First-principles data

Q: What does r²SCAN+rVV10 give for beta-SbO2 (space group #15)?
A: The formation energy is -1.57 eV/atom.
In experiments on Sb2O4 (phase not stated), the formation enthalpy is -209 kcal/mol.

Task: estimate the learned potential, on a structure that it relaxed and DFT didn't result for hP12-WB2 (10-12) (space group #194) (slab: large).
Answer: adsorption energy of H2O by a learned potential, on a structure that it relaxed and DFT didn't -0.99 eV, adsorption energy of NH3 by a learned potential, on a structure that it relaxed and DFT didn't -1.53 eV and adsorption energy of H2O less that of NH3 by a learned potential, on a structure that it relaxed and DFT didn't 0.54 eV